Relaxed structures from a DFT study of these cases:
- N on Si's site with added H near the interface of SiO2 on Si(001) (model 2)
- N on Si's site near the interface of SiO2 on Si(001) (model 2)

They can include metastable forms and reference structures, such as a clean host or a free molecule. Learned potentials proposed many of the starting structures, and made any amorphous part.

A periodic cell (H6NO84Si166, charge -1), relaxed in r2SCAN:
257
Lattice="12.1738 0 0 0 12.1738 0 0.0833 -0.0539 29.9199" pbc="T T T"
H 12.113 8.205 0.079
Si 9.058 6.982 0.234
Si 7.007 10.783 0.557
Si 4.094 5.289 0.689
O 7.839 7.98 0.652
Si 0.92 0.443 0.838
O 8.58 5.623 0.972
H 3.514 1.27 1.126
Si 10.039 3.041 1.121
O 3.854 6.843 1.07
Si 11.157 7.794 1.125
Si 4.898 1.802 1.235
Si 0.006 4.129 1.241
O 2.026 11.453 1.162
Si 10.885 11.687 1.285
Si 7.296 8.872 1.946
O 2.976 9.14 1.914
Si 6.132 0.099 2.231
Si 1.122 2.369 2.319
Si 8.72 4.625 2.268
Si 4.723 3.798 2.391
Si 3.53 7.686 2.438
Si 9.897 1.19 2.525
Si 12.047 6.098 2.489
Si 10.987 9.705 2.498
Si 2.502 10.607 2.483
Si 5.578 8.026 3.529
Si 6.72 4.305 3.571
Si 9.007 9.223 3.62
Si 4.344 11.545 3.638
Si 7.893 0.704 3.682
Si 2.944 3.046 3.707
Si 1.789 6.708 3.729
Si 11.639 1.85 3.904
Si 10.267 5.487 3.851
Si 0.635 10.282 3.87
Si 6.102 6.15 4.938
Si 3.665 1.209 5.013
Si 9.615 7.392 5.042
Si 4.929 9.755 5.021
Si 8.474 11.019 5.035
Si 7.256 2.52 5.054
Si 2.379 4.871 5.089
Si 0.063 0 5.194
Si 10.974 3.687 5.196
Si 1.209 8.469 5.183
Si 5.419 1.889 6.445
Si 9.101 3.056 6.443
Si 4.262 5.52 6.371
Si 7.851 6.722 6.418
Si 11.477 7.916 6.423
Si 3.097 9.129 6.403
Si 6.69 10.377 6.424
Si 10.325 11.565 6.415
Si 1.913 0.662 6.509
Si 0.608 4.323 6.54
Si 6.082 0.029 7.761
Si 9.734 1.212 7.772
Si 8.514 4.892 7.783
Si 12.161 6.174 7.828
Si 3.588 7.313 7.771
Si 7.248 8.532 7.789
Si 10.924 9.747 7.781
Si 2.474 10.95 7.781
Si 1.295 2.522 7.913
Si 4.788 3.723 7.86
Si 7.926 0.581 9.119
Si 11.586 1.799 9.121
Si 6.703 4.244 9.13
Si 10.357 5.474 9.145
Si 5.416 7.886 9.125
Si 9.097 9.11 9.123
Si 0.606 10.366 9.109
Si 4.289 11.558 9.134
Si 1.813 6.686 9.163
Si 3.026 3.182 9.462
Si 1.194 8.539 10.429
Si 0.035 -0.018 10.507
Si 3.7 1.179 10.525
Si 7.355 2.395 10.476
Si 11.128 3.658 10.453
Si 5.939 6.017 10.467
Si 9.679 7.288 10.484
Si 4.852 9.724 10.494
Si 8.528 10.932 10.49
N 2.665 4.271 10.874
Si 1.002 4.198 11.636
Si 4.018 5.197 11.673
Si 9.241 2.97 11.786
Si 7.823 6.665 11.818
Si 11.549 7.904 11.81
Si 3.005 9.12 11.832
Si 6.696 10.324 11.831
Si 1.892 0.509 11.892
Si 5.544 1.742 11.878
Si 10.383 11.479 11.855
Si 0.086 5.992 12.971
Si 3.626 7.181 12.997
Si 1.295 2.4 13.126
Si 8.526 4.795 13.056
Si 9.741 1.114 13.19
Si 4.908 3.593 13.159
Si 7.341 8.543 13.192
Si 10.991 9.677 13.295
Si 2.438 10.869 13.341
Si 6.059 12.072 13.263
Si 10.364 5.387 14.345
Si 11.627 1.768 14.425
Si 1.808 6.696 14.354
Si 5.479 7.845 14.406
Si 3.112 2.962 14.511
Si 6.763 4.215 14.477
Si 7.895 0.481 14.579
Si 9.144 9.125 14.667
Si 4.275 11.442 14.735
Si 0.601 10.3 14.755
Si 10.985 3.577 15.733
Si 2.56 4.93 15.662
Si 6.378 6.144 15.75
Si 7.405 2.407 15.821
Si 9.454 7.061 15.79
Si 12.163 0.11 15.995
Si 3.682 1.212 15.977
Si 1.161 8.298 15.952
Si 4.851 9.474 16.046
Si 8.504 10.941 16.135
O 7.913 6.589 16.335
Si 0.625 4.438 16.921
Si 4.248 5.978 16.995
Si 9.357 2.584 17.15
Si 11.496 7.23 17.105
Si 10.111 0.252 17.225
Si 5.586 1.938 17.182
Si 1.798 0.855 17.347
Si 3.214 8.16 17.263
Si 6.739 9.893 17.492
O 12.14 5.803 17.592
O 5.331 3.267 18.092
O 6.089 0.797 18.219
H 2.139 11.894 18.242
Si 1.464 2.958 18.49
O 11.327 8.022 18.511
O 9.133 3.345 18.62
Si 4.279 4.353 18.672
O 3.006 8.483 18.873
O 2.896 3.565 19.011
Si 6.035 11.555 18.982
O 9.928 10.136 19.142
Si 7.276 8.354 19.319
O 8.835 7.827 19.43
Si 10.499 11.633 19.383
O 6.266 7.069 19.468
Si 10.25 8.615 19.53
O 4.542 11.377 19.606
O 0.487 2.92 19.791
O 12.067 11.66 19.855
O 4.868 4.898 20.081
Si 8.901 3.174 20.217
O 7.085 11.637 20.224
O 7.892 1.942 20.478
Si 2.952 8.305 20.481
H 7.023 9.166 20.532
O 9.654 0.032 20.649
Si 5.383 6.327 20.626
O 2.334 0.012 20.798
O 10.312 2.85 20.934
Si 8.119 0.427 20.998
O 8.248 4.465 20.959
O 4.085 7.244 20.978
O 1.456 7.896 20.951
O 10.989 8.651 20.961
Si 3.666 11.261 20.954
Si 11.895 2.735 21.189
O 3.263 9.72 21.183
Si 0.757 12.087 21.169
Si 12.203 7.898 21.719
O 0.174 1.295 21.767
O 11.714 6.362 21.805
O 6.313 5.968 21.915
O 4.554 11.713 22.221
O 0.1 3.835 22.297
Si 7.351 4.769 22.289
O 0.657 10.962 22.3
H 7.915 0.312 22.445
O 6.606 3.397 22.752
Si 12.005 5.275 22.952
O 0.109 8.619 23.181
O 8.256 5.228 23.561
Si 12.219 10.196 23.566
O 4.964 1.576 23.748
O 1.152 5.776 23.715
Si 4.591 0.01 23.761
O 10.71 10.745 23.8
O 10.816 5.303 24.032
Si 6.112 2.641 24.099
O 3.133 11.921 24.416
Si 9.417 4.799 24.616
O 5.701 11.401 24.62
O 9.535 3.185 24.729
O 8.2 10.661 24.776
O 7.321 1.854 24.855
O 0.963 10.485 24.877
O 3.24 5.256 25.018
O 5.627 6.365 24.971
O 6.329 8.892 24.971
Si 9.724 11.107 25.033
O 5.477 3.755 25.072
O 9.667 0.551 25.234
Si 1.653 5.423 25.195
Si 6.723 10.409 25.359
Si 8.831 1.925 25.454
Si 4.747 5.114 25.503
Si 2.381 10.987 25.494
O 0.985 3.996 25.626
Si 6.051 7.615 25.903
O 3.315 9.724 25.883
O 9.179 5.473 26.074
O 1.268 6.647 26.191
O 10.293 10.193 26.236
O 2.922 2.475 26.575
O 0.458 1.578 26.828
Si 1.386 2.931 26.788
O 7.378 7.267 26.758
O 4.848 7.921 26.939
O 2.14 11.768 26.885
O 8.782 2.252 27.033
O 6.662 10.572 26.987
O 4.728 5.176 27.118
H 3.635 2.674 27.193
Si 8.275 6.036 27.298
Si 3.726 9.016 27.291
O 12.007 8.525 27.502
Si 1.08 7.452 27.59
Si 11.115 9.897 27.587
Si 0.899 0.249 27.684
O 7.296 4.827 27.777
O 2.416 8.318 27.928
O 11.996 11.233 27.852
O 5.412 2.942 28.09
O 1.148 3.711 28.166
Si 5.758 4.532 28.169
O 5.479 0.323 28.271
O 4.411 10.075 28.32
Si 5.823 10.898 28.371
O 9.271 0.174 28.506
O 9.155 6.592 28.544
Si 8.867 1.743 28.552
O 0.905 6.298 28.728
O 9.996 9.815 28.778
Si 5.842 1.699 29.056
O 1.267 0.758 29.178
O 7.439 1.845 29.292
Si 1.297 4.813 29.319
O 9.859 2.669 29.426
O 5.473 5.162 29.619
Si 9.377 11.121 29.606
O 2.869 4.763 29.77

A periodic cell (H6NO84Si166, net moment 1 μB), relaxed in r2SCAN:
257
Lattice="12.1738 0 0 0 12.1738 0 0.0833 -0.0539 29.9199" pbc="T T T"
H 12.167 8.204 0.083
Si 9.105 6.967 0.218
Si 7.045 10.753 0.558
Si 4.127 5.262 0.685
O 7.891 7.949 0.683
Si 0.957 0.413 0.832
O 8.647 5.591 0.938
H 3.549 1.237 1.139
Si 10.086 3.018 1.103
O 3.891 6.814 1.079
Si 11.204 7.777 1.114
Si 4.934 1.765 1.242
Si 0.049 4.107 1.233
O 2.06 11.428 1.182
Si 10.929 11.652 1.276
O 3.006 9.112 1.919
Si 7.361 8.851 1.968
Si 6.165 0.057 2.239
Si 8.767 4.605 2.242
Si 1.161 2.344 2.308
Si 4.759 3.767 2.386
Si 3.57 7.662 2.438
Si 9.945 1.161 2.499
Si 12.088 6.08 2.479
Si 11.035 9.677 2.503
Si 2.535 10.575 2.494
Si 6.77 4.282 3.537
Si 5.623 8.016 3.518
Si 7.953 0.67 3.654
Si 2.98 3.014 3.699
Si 1.826 6.685 3.726
Si 9.085 9.184 3.664
Si 4.372 11.506 3.655
Si 10.307 5.466 3.836
Si 11.677 1.82 3.887
Si 0.669 10.25 3.889
Si 6.178 6.141 4.89
Si 3.694 1.18 5.013
Si 7.327 2.491 5.006
Si 4.965 9.713 5.044
Si 8.526 11.003 5.035
Si 2.426 4.849 5.072
Si 9.716 7.339 5.104
Si 11.001 3.66 5.164
Si 1.255 8.434 5.202
Si 0.094 12.155 5.193
Si 4.345 5.505 6.298
Si 5.499 1.857 6.376
Si 9.144 3.031 6.429
Si 7.894 6.71 6.413
Si 3.126 9.095 6.44
Si 6.73 10.381 6.417
Si 10.371 11.536 6.427
Si 1.936 0.634 6.516
Si 0.64 4.27 6.496
Si 11.596 7.843 6.531
Si 4.906 3.708 7.732
Si 6.106 0.034 7.751
Si 9.767 1.192 7.775
Si 8.55 4.876 7.759
Si 3.72 7.258 7.768
Si 7.317 8.55 7.764
Si 10.977 9.713 7.801
Si 2.502 10.93 7.8
Si 1.312 2.514 7.897
Si 0.105 6.017 7.944
Si 7.935 0.593 9.118
Si 11.615 1.752 9.14
Si 6.73 4.275 9.111
Si 5.495 7.969 9.118
Si 9.136 9.116 9.131
Si 0.674 10.232 9.136
Si 4.274 11.675 9.136
Si 10.358 5.434 9.168
Si 3.099 3.403 9.261
Si 2.085 6.421 9.28
N 2.908 5.012 10.143
Si 6.093 6.12 10.441
Si 3.619 1.359 10.496
Si 7.261 2.393 10.46
Si 10.895 3.549 10.479
Si 9.729 7.294 10.485
Si 1.289 8.372 10.517
Si 4.85 9.812 10.483
Si 8.527 10.941 10.489
Si 0.042 12.069 10.514
Si 4.099 5.422 11.483
Si 9.071 2.936 11.825
Si 7.897 6.721 11.839
Si 6.686 10.366 11.833
Si 1.85 0.575 11.869
Si 5.463 1.783 11.862
Si 0.448 4.2 11.868
Si 11.546 7.909 11.85
Si 3.033 9.19 11.86
Si 10.361 11.487 11.87
Si 4.789 3.689 13.039
Si 3.614 7.242 12.996
Si 1.205 2.419 13.149
Si 8.464 4.815 13.078
Si 9.685 1.114 13.209
Si 12.065 6.051 13.151
Si 7.321 8.582 13.199
Si 10.962 9.698 13.313
Si 2.409 10.944 13.338
Si 6.01 12.115 13.252
Si 1.774 6.713 14.342
Si 6.646 4.278 14.44
Si 5.453 7.882 14.414
Si 11.555 1.779 14.462
Si 3.05 3.032 14.464
Si 10.214 5.408 14.478
Si 7.838 0.502 14.589
Si 9.103 9.146 14.69
Si 4.243 11.483 14.734
Si 0.572 10.34 14.757
Si 2.508 4.965 15.67
Si 7.337 2.455 15.787
Si 10.928 3.588 15.782
Si 6.301 6.181 15.778
Si 3.634 1.275 15.931
Si 9.349 7.097 15.867
Si 1.138 8.329 15.939
Si 12.104 0.125 16.026
Si 4.817 9.51 16.045
Si 8.449 10.963 16.144
O 7.805 6.641 16.414
Si 0.575 4.476 16.94
Si 4.19 6.005 17.01
Si 11.456 7.281 17.103
Si 10.044 0.265 17.248
Si 5.534 1.974 17.161
Si 9.283 2.6 17.162
Si 1.762 0.907 17.325
Si 3.18 8.195 17.264
Si 6.702 9.905 17.499
O 12.093 5.85 17.589
O 5.289 3.295 18.082
O 6.029 0.81 18.175
H 2.152 11.957 18.214
Si 1.43 2.992 18.498
O 11.324 8.106 18.491
O 9.061 3.358 18.627
Si 4.246 4.378 18.686
O 2.99 8.523 18.869
O 2.862 3.594 19.022
Si 5.992 11.581 18.966
O 9.866 10.156 19.184
Si 7.268 8.36 19.317
O 8.826 7.822 19.385
Si 10.448 11.65 19.41
O 6.249 7.086 19.477
Si 10.226 8.633 19.531
O 4.502 11.398 19.59
O 0.452 2.914 19.789
O 12.023 11.669 19.854
O 4.851 4.917 20.086
Si 8.859 3.193 20.231
O 7.05 11.67 20.197
O 7.847 1.965 20.503
Si 2.933 8.329 20.479
H 7.052 9.182 20.53
Si 5.365 6.345 20.638
O 9.611 0.061 20.673
O 2.3 0.025 20.784
O 10.28 2.868 20.926
O 1.434 7.916 20.927
Si 3.638 11.282 20.948
Si 8.069 0.446 21.008
O 8.219 4.489 20.969
O 4.062 7.262 20.971
O 10.957 8.631 20.963
Si 11.861 2.733 21.192
O 3.246 9.739 21.187
Si 0.725 12.089 21.166
Si 12.19 7.894 21.71
O 0.131 1.29 21.767
O 11.729 6.351 21.795
O 6.289 5.986 21.929
O 4.539 11.74 22.202
O 0.086 3.825 22.297
Si 7.329 4.787 22.306
O 0.645 10.956 22.289
H 7.845 0.306 22.449
O 6.586 3.414 22.766
Si 12.008 5.269 22.949
O 0.104 8.61 23.172
O 8.248 5.235 23.572
Si 12.22 10.187 23.56
O 1.16 5.753 23.715
Si 4.594 0.005 23.752
O 4.966 1.57 23.759
O 10.714 10.737 23.798
O 10.815 5.307 24.022
Si 6.113 2.636 24.108
O 3.14 11.905 24.409
Si 9.42 4.799 24.611
O 5.708 11.381 24.594
O 9.538 3.184 24.727
O 7.33 1.845 24.847
O 8.208 10.648 24.774
O 0.971 10.468 24.867
O 3.246 5.23 25.037
O 5.631 6.345 24.978
O 6.334 8.874 24.961
Si 9.729 11.1 25.031
O 5.486 3.735 25.103
O 9.673 0.543 25.229
Si 1.657 5.398 25.196
Si 6.727 10.393 25.343
Si 8.838 1.919 25.448
Si 4.753 5.096 25.52
Si 2.39 10.967 25.484
O 0.987 3.973 25.626
Si 6.06 7.601 25.899
O 3.327 9.706 25.878
O 9.198 5.47 26.072
O 1.272 6.623 26.191
O 10.305 10.191 26.238
O 2.932 2.446 26.563
O 0.467 1.556 26.839
Si 1.399 2.907 26.783
O 7.388 7.259 26.753
O 4.861 7.908 26.94
O 2.154 11.745 26.878
O 8.789 2.234 27.031
O 6.665 10.554 26.974
O 4.744 5.159 27.137
H 3.645 2.645 27.179
Si 8.293 6.035 27.29
Si 3.736 9.001 27.287
O 12.017 8.503 27.499
Si 1.093 7.433 27.585
Si 11.131 9.878 27.58
Si 0.918 0.225 27.682
O 7.324 4.821 27.781
O 2.426 8.302 27.924
O 12.015 11.209 27.863
O 5.452 2.921 28.102
O 1.179 3.69 28.164
Si 5.79 4.514 28.173
O 5.516 0.298 28.288
O 4.422 10.059 28.321
Si 5.839 10.869 28.364
O 9.308 0.158 28.51
Si 8.897 1.726 28.547
O 9.179 6.602 28.53
O 0.927 6.281 28.731
O 10.013 9.79 28.776
Si 5.883 1.678 29.063
O 1.305 0.725 29.178
O 7.479 1.821 29.31
Si 1.331 4.796 29.309
O 9.898 2.655 29.412
O 5.512 5.135 29.63
Si 9.409 11.1 29.601
O 2.901 4.745 29.768

A periodic cell (H6NO84Si166, net moment 1 μB), relaxed in r2SCAN:
257
Lattice="12.1738 0 0 0 12.1738 0 0.0833 -0.0539 29.9199" pbc="T T T"
H 12.127 8.204 0.08
Si 9.065 6.981 0.223
Si 7.011 10.777 0.553
Si 4.098 5.282 0.68
O 7.85 7.978 0.652
Si 0.923 0.436 0.83
O 8.59 5.626 0.974
H 3.514 1.261 1.132
Si 10.045 3.035 1.11
O 3.858 6.834 1.069
Si 11.163 7.792 1.115
Si 4.899 1.791 1.232
Si 0.011 4.123 1.232
O 2.028 11.448 1.163
Si 10.888 11.682 1.28
Si 7.305 8.868 1.942
O 2.978 9.133 1.916
Si 6.135 0.089 2.228
Si 1.124 2.363 2.312
Si 8.725 4.617 2.258
Si 4.726 3.79 2.384
Si 3.534 7.678 2.431
Si 9.899 1.185 2.518
Si 12.046 6.093 2.48
Si 10.992 9.699 2.492
Si 2.504 10.6 2.479
Si 5.583 8.019 3.522
Si 6.724 4.295 3.559
Si 9.017 9.219 3.621
Si 4.345 11.538 3.636
Si 7.896 0.698 3.676
Si 2.947 3.036 3.698
Si 1.79 6.701 3.719
Si 10.271 5.478 3.844
Si 11.642 1.84 3.895
Si 0.635 10.279 3.866
Si 6.116 6.142 4.924
Si 3.667 1.203 5.009
Si 7.26 2.514 5.048
Si 9.617 7.379 5.041
Si 4.937 9.746 5.018
Si 8.478 11.015 5.031
Si 2.382 4.864 5.074
Si 0.063 -0.005 5.19
Si 10.971 3.675 5.185
Si 1.212 8.462 5.172
Si 4.275 5.496 6.345
Si 5.423 1.883 6.438
Si 9.102 3.049 6.44
Si 7.853 6.718 6.419
Si 11.48 7.924 6.417
Si 3.093 9.136 6.396
Si 6.693 10.377 6.423
Si 10.327 11.562 6.412
Si 1.914 0.655 6.502
Si 0.615 4.297 6.519
Si 3.664 7.312 7.736
Si 6.085 0.03 7.759
Si 9.732 1.207 7.772
Si 8.507 4.884 7.78
Si 12.114 6.13 7.799
Si 7.26 8.535 7.784
Si 10.922 9.746 7.783
Si 2.48 10.951 7.783
Si 1.289 2.51 7.908
Si 4.795 3.72 7.852
Si 1.77 6.86 9.028
Si 7.925 0.582 9.121
Si 11.584 1.786 9.12
Si 6.7 4.245 9.133
Si 5.44 7.905 9.141
Si 9.099 9.113 9.128
Si 0.608 10.363 9.103
Si 4.287 11.581 9.134
Si 10.336 5.463 9.162
Si 3.012 3.214 9.447
Si 3.692 1.206 10.529
Si 7.351 2.397 10.478
Si 11.116 3.643 10.457
Si 5.946 6.024 10.469
Si 9.671 7.29 10.489
Si 1.185 8.568 10.496
Si 4.853 9.748 10.497
Si 8.527 10.935 10.494
Si 0.034 12.148 10.517
N 2.606 4.418 10.777
Si 0.986 4.211 11.64
Si 4.006 5.226 11.666
Si 9.231 2.97 11.796
Si 7.821 6.67 11.831
Si 11.526 7.899 11.835
Si 6.697 10.332 11.839
Si 1.891 0.515 11.895
Si 5.54 1.749 11.88
Si 3.026 9.136 11.856
Si 10.379 11.479 11.864
Si 0.077 5.997 12.996
Si 3.626 7.194 13.019
Si 1.297 2.408 13.128
Si 8.522 4.797 13.064
Si 9.737 1.116 13.198
Si 4.893 3.603 13.152
Si 7.34 8.55 13.201
Si 10.985 9.684 13.312
Si 6.054 12.08 13.269
Si 2.438 10.884 13.358
Si 11.623 1.778 14.426
Si 10.355 5.386 14.361
Si 1.805 6.703 14.37
Si 5.482 7.853 14.421
Si 3.109 2.971 14.517
Si 6.75 4.224 14.476
Si 7.892 0.484 14.586
Si 9.137 9.129 14.681
Si 4.278 11.449 14.746
Si 0.599 10.306 14.766
Si 10.982 3.578 15.743
Si 2.56 4.936 15.671
Si 7.398 2.414 15.821
Si 6.373 6.147 15.762
Si 9.45 7.065 15.804
Si 12.16 0.12 15.998
Si 3.679 1.219 15.982
Si 1.159 8.305 15.966
Si 4.851 9.481 16.058
Si 8.497 10.946 16.146
O 7.91 6.586 16.34
Si 0.625 4.437 16.928
Si 4.246 5.981 17.009
Si 11.493 7.231 17.118
Si 10.107 0.256 17.23
Si 5.584 1.944 17.188
Si 9.349 2.588 17.155
Si 3.214 8.165 17.275
Si 1.797 0.856 17.351
Si 6.738 9.894 17.505
O 12.14 5.803 17.592
O 5.333 3.274 18.093
O 6.086 0.795 18.215
H 2.142 11.888 18.235
Si 1.463 2.955 18.499
O 11.324 8.016 18.523
O 9.127 3.349 18.621
Si 4.279 4.353 18.685
O 3.009 8.49 18.879
O 2.898 3.561 19.012
Si 6.031 11.559 18.989
O 9.933 10.137 19.134
Si 7.272 8.354 19.334
O 8.831 7.831 19.434
Si 10.5 11.633 19.389
O 6.259 7.072 19.472
Si 10.248 8.618 19.54
O 4.537 11.379 19.605
O 0.481 2.914 19.789
O 12.068 11.665 19.854
O 4.866 4.9 20.09
Si 8.897 3.177 20.221
O 7.083 11.64 20.226
O 7.89 1.942 20.476
Si 2.949 8.31 20.491
H 7.018 9.169 20.544
O 9.65 0.03 20.649
Si 5.38 6.329 20.637
O 2.332 0.015 20.796
O 10.309 2.85 20.933
O 1.451 7.905 20.947
Si 8.117 0.43 21.003
O 8.243 4.468 20.96
O 4.079 7.244 20.983
O 10.983 8.656 20.969
Si 3.665 11.265 20.959
Si 11.892 2.733 21.193
O 3.265 9.724 21.191
Si 0.756 12.087 21.173
Si 12.202 7.9 21.723
O 0.17 1.294 21.77
O 11.717 6.363 21.801
O 6.314 5.973 21.92
O 4.558 11.72 22.219
O 0.104 3.837 22.292
Si 7.349 4.77 22.294
O 0.657 10.958 22.298
H 7.916 0.315 22.45
O 6.6 3.399 22.749
Si 12.008 5.276 22.949
O 0.111 8.617 23.185
O 8.257 5.223 23.564
Si 12.22 10.195 23.567
O 1.155 5.774 23.713
Si 4.593 0.011 23.762
O 4.962 1.577 23.752
O 10.711 10.744 23.799
O 10.819 5.301 24.027
Si 6.112 2.64 24.098
O 3.135 11.916 24.414
Si 9.422 4.796 24.614
O 5.703 11.4 24.621
O 9.541 3.182 24.732
O 7.325 1.851 24.845
O 8.202 10.657 24.776
O 0.962 10.485 24.879
O 3.241 5.242 25.022
O 5.624 6.362 24.969
O 6.328 8.888 24.969
Si 9.725 11.105 25.032
O 5.485 3.752 25.078
O 9.669 0.547 25.236
Si 1.654 5.414 25.192
Si 6.723 10.405 25.356
Si 8.832 1.922 25.45
Si 4.749 5.109 25.503
Si 2.383 10.983 25.492
O 0.982 3.989 25.621
Si 6.051 7.612 25.9
O 3.315 9.719 25.882
O 9.187 5.47 26.073
O 1.27 6.636 26.192
O 10.296 10.193 26.237
O 2.919 2.465 26.571
O 0.454 1.571 26.827
Si 1.384 2.923 26.78
O 7.378 7.262 26.753
O 4.851 7.917 26.94
O 2.144 11.763 26.885
O 8.772 2.244 27.031
O 6.662 10.565 26.986
O 4.733 5.172 27.12
H 3.632 2.666 27.187
Si 8.279 6.034 27.29
Si 3.726 9.009 27.289
O 12.008 8.517 27.502
Si 1.083 7.445 27.587
Si 11.12 9.89 27.583
Si 0.901 0.243 27.679
O 7.305 4.823 27.78
O 2.417 8.31 27.929
O 12 11.225 27.86
O 5.423 2.936 28.093
O 1.149 3.704 28.161
Si 5.767 4.528 28.166
O 5.484 0.315 28.276
O 4.409 10.068 28.322
Si 5.82 10.889 28.364
O 9.276 0.166 28.504
Si 8.869 1.735 28.546
O 9.159 6.591 28.539
O 0.907 6.293 28.731
O 10.001 9.805 28.779
Si 5.851 1.692 29.054
O 1.269 0.754 29.176
O 7.446 1.831 29.303
Si 1.301 4.808 29.309
O 9.865 2.66 29.42
O 5.481 5.153 29.62
Si 9.382 11.112 29.598
O 2.871 4.754 29.769
